Computed values

SnCdCu2SeTe3 in Cm, #8, ε_[100] = -1%, uniaxial by HSE06 -> calculated bandgap 0.60 eV
Nb7C2N5 in Immm, -1% biaxial strain in the (010) plane by PET-OMAD-S (machine-learned potential) -> E(ε) − E(0) 4.327 meV/atom, mean biaxial stress (tension positive) -6.761 GPa
Ru6CoCu in Pm-3 by MACE-MPA-0 (machine-learned potential) -> frequency of the lowest Γ-point optical mode (negative values denote imaginary frequencies) -82.80 1/cm
AlRu5Ti4 in P4/mmm, #123, uniaxially strained by +2.4% along [100], zero transverse strain by PBEsol -> electronic density of states near the Fermi level (within about 0.2 eV) 0.261 states/eV per atom, E(ε) − E(0) 9.844 meV/atom, tension-positive uniaxial stress 9.704 GPa
ReMo2WS8, ultrathin sheet, ε = +2% along the shortest lattice translation, zero transverse strain by PBEsol -> calculated bandgap 0.00 eV
GaCsSe3 in Cc, #9, +3% [100]/[010] shear strain by AK13 -> directional harmonic mean hole mass ⟨1/mh*⟩⁻¹ 3.326 mₑ
cubic double perovskite TaCrSr2O6, ferromagnetic by LAK -> largest local magnetic moment (spin contribution) 2.781 Bohr magnetons
Na4AlGaF10 in C2/m, +3.6% shear strain between [100] and [010] by CAM-B3LYP -> energy at which optical absorption first reaches 10 per micrometre 12.26 eV, power reflection coefficient at 589 nm 1.384 %, real refractive index (589 nm) 1.267, imaginary refractive index (589 nm) 0.000, real refractive index (193 nm) 1.292, imaginary refractive index (193 nm) 0.000